With PBEsol, we obtain for trigonal SnGe5C6 (space group P31m, trigonal) a directionally averaged hole effective mass (harmonic mean) of 0.439 m_0, an isotropic shear modulus μ (Hill approximation) of 138.9 GPa, a Young's modulus (Voigt–Reuss–Hill average) of 329.9 GPa, a frequency of the highest optical mode at Γ in the computed cell of 749.9 cm^-1, a ΔH_mix relative to SnC (P63mc) and GeC (P63mc) of 20.54 meV atom⁻¹ and a ν (Hill average) of 0.187.
Calculations on orthorhombic Fe3NiAs2 (space group Pmn2_1, orthorhombic) with r²SCAN yield a total magnetic moment per atom of 1.00 μB/atom.